## orthorhombic (Pca2_1) HfO2(111) ferroelectric capacitor with Ru(0001) electrodes at zero bias, 6 cation planes thick, hcp Ru strained to fit the film, abrupt single-domain model, polarization counted from cubic fluorite, polarized from bottom to top, with one O vacancy just under cation plane 6 from the bottom (by its place in the cubic fluorite), on a site that is fourfold in the bulk, one per 45 Å², neutral cell
r2SCAN+rVV10 results
remark: not checked against measurements; the vacancy moved to another sort of site, and these values are for that one
uncorrected E_vac relative to O2 at 0 K: 4.31 eV
electrons transferred from defect to bottom-electrode atoms (Bader): 0.01
net electrons gained by the top electrode's host atoms from the defect (QTAIM): 0.83

## orthorhombic (Pca2_1) Hf0.5Zr0.5O2(111) ferroelectric capacitor with Ru(0001) electrodes at zero bias, 6 cation planes thick, ordered alloy, hcp Ru strained to fit the film, abrupt single-domain model, polarization counted from cubic fluorite, polarized from bottom to top, with one O vacancy just under cation plane 6 from the bottom (by its place in the cubic fluorite), on a site that is fourfold in the bulk, one per 45 Å², neutral cell
RPBE on r2SCAN+rVV10 geometries results
remark: not checked against measurements; the vacancy moved to another sort of site, and these values are for that one
uncorrected E_vac relative to O2 at 0 K: 3.41 eV

## a shorted capacitor of wurtzite Al0.67Sc0.33N (0001) between Ti-ended TiN(111) electrodes, 8 cation planes thick, ordered alloy with zigzag chains of the rarer cation, rock-salt TiN strained to fit the film, abrupt single-domain model, polarized from bottom to top, with one N vacancy in the layer of cation plane 5 from the bottom, one per 55 Å², neutral cell
r2SCAN+rVV10 results
remark: not checked against measurements; the electrode is strained by up to 5.6%
uncorrected E_vac relative to N2 at 0 K: 4.90 eV
electrons transferred from defect to bottom-electrode atoms (Bader): 0.20
net electrons gained by the top electrode's host atoms from the defect (QTAIM): -0.02

## hexagonal wurtzite Al0.67Sc0.33N(0001) slab between the Ta-terminated (111) surfaces of two TaN electrodes shorted together, 8 cation planes thick, ordered alloy with zigzag chains of the rarer cation, rock-salt TaN strained to fit the film, abrupt single-domain model, polarized from bottom to top, with one N vacancy in the outermost layer at the top interface, one per 55 Å², neutral cell
PBEsol with a finer k-mesh on r2SCAN+rVV10 geometries results
remark: not checked against measurements; the electrode is strained by up to 5.4%; an electrode reconstructed
uncorrected E_vac relative to N2 at 0 K: 3.17 eV

## wurtzite Al0.67Sc0.33N(0001) thin-film capacitor with its top and bottom Al(111) electrodes shorted together, 8 cation planes thick, ordered alloy with zigzag chains of the rarer cation, fcc Al strained to fit the film, abrupt single-domain model, polarized from bottom to top, with one N vacancy in the outermost layer at the top interface, one per 55 Å², neutral cell
RPBE on r2SCAN+rVV10 geometries results
remark: not checked against measurements; an electrode reconstructed
uncorrected E_vac relative to N2 at 0 K: 3.02 eV

## wurtzite Al0.67Sc0.33N(0001) thin-film capacitor with its top and bottom Ir(111) electrodes shorted together, 8 cation planes thick, ordered alloy with zigzag chains of the rarer cation, fcc Ir strained to fit the film, abrupt single-domain model, polarized from bottom to top, with one N vacancy in the outermost layer at the top interface, one per 55 Å², neutral cell
RPBE on r2SCAN+rVV10 geometries results
remark: not checked against measurements
uncorrected E_vac relative to N2 at 0 K: 1.62 eV

## hexagonal wurtzite AlN(0001) slab between the O-terminated (101) surfaces of two IrO2 electrodes shorted together, 8 cation planes thick, rutile IrO2 strained to fit the film, single domain, polarized from bottom to top, with one N vacancy in the outermost layer at the top interface, one per 50 Å², neutral cell
RPBE on r2SCAN+rVV10 geometries results
remark: not checked against measurements; an electrode reconstructed
uncorrected E_vac relative to N2 at 0 K: 2.64 eV

## orthorhombic (Pca2_1) ZrO2(111) ferroelectric capacitor with Ru(0001) electrodes at zero bias, 6 cation planes thick, hcp Ru strained to fit the film, abrupt single-domain model, polarization counted from cubic fluorite, polarized from bottom to top, with one O vacancy just under cation plane 6 from the bottom (by its place in the cubic fluorite), on a site that is threefold in the bulk, one per 46 Å², neutral cell
r2SCAN+rVV10 results
remark: not checked against measurements
uncorrected E_vac relative to O2 at 0 K: 4.99 eV
electrons transferred from defect to bottom-electrode atoms (Bader): 0.09
net electrons gained by the top electrode's host atoms from the defect (QTAIM): 0.52

## a shorted capacitor of polar (Pca21) Hf0.5Zr0.5O2 (111) between Rh(111) electrodes, 6 cation planes thick, ordered alloy, fcc Rh strained to fit the film, abrupt single-domain model, polarization counted from cubic fluorite, polarized from bottom to top, with one O vacancy just under cation plane 6 from the bottom (by its place in the cubic fluorite), on a site that is fourfold in the bulk, one per 45 Å², neutral cell
LDA on r2SCAN+rVV10 geometries results
remark: not checked against measurements; includes a slide or shear of the stack
uncorrected E_vac relative to O2 at 0 K: 5.55 eV

## shorted metal-insulator-metal capacitor with MoSi2(110) electrodes and a wurtzite AlN(0001) dielectric, 8 cation planes thick, tetragonal MoSi2 strained to fit the film, abrupt single-domain model, polarized from bottom to top, with one N vacancy in the outermost layer at the bottom interface, one per 75 Å², neutral cell
RPBE on r2SCAN+rVV10 geometries results
remark: not checked against measurements; an electrode reconstructed
uncorrected E_vac relative to N2 at 0 K: 2.77 eV

## shorted metal-insulator-metal capacitor with RhAl(110) electrodes and a wurtzite AlN(0001) dielectric, 8 cation planes thick, CsCl-type RhAl strained to fit the film, abrupt single-domain model, polarized from bottom to top, with one N vacancy in the outermost layer at the top interface, one per 83 Å², neutral cell
LDA on r2SCAN+rVV10 geometries results
remark: not checked against measurements; the electrode is strained by up to 6.4%
uncorrected E_vac relative to N2 at 0 K: 3.55 eV

## a shorted capacitor of wurtzite Al0.67Sc0.33N (0001) between Pt(111) electrodes, 8 cation planes thick, ordered alloy with zigzag chains of the rarer cation, fcc Pt strained to fit the film, abrupt single-domain model, polarized from bottom to top, with one N vacancy in the layer of cation plane 6 from the bottom, one per 55 Å², neutral cell
r2SCAN+rVV10 results
remark: not checked against measurements
uncorrected E_vac relative to N2 at 0 K: 3.97 eV
electrons transferred from defect to bottom-electrode atoms (Bader): 0.11
net electrons gained by the top electrode's host atoms from the defect (QTAIM): 0.27

## wurtzite AlN(0001) thin-film capacitor with its top and bottom W(110) electrodes shorted together, 8 cation planes thick, bcc W strained to fit the film, abrupt single-domain model, polarized from bottom to top, with one N vacancy in the layer of cation plane 3 from the bottom, one per 42 Å², neutral cell
r2SCAN+rVV10 results
remark: not checked against measurements
uncorrected E_vac relative to N2 at 0 K: 5.91 eV
electrons transferred from defect to bottom-electrode atoms (Bader): 0.37
net electrons gained by the top electrode's host atoms from the defect (QTAIM): 0.06